Calculated properties

We ran HSE06 on BiAlCl$_{6}$ (bismuth aluminum chloride) (P2$_{1}$) and found that its theoretical minimum direct band gap is 4.72 eV.
We ran HSE06 on RaVN2F4 (I-4m2) and found that its theoretical minimum direct band gap is 2.11 eV and its ρ is 4.91 g/cm³.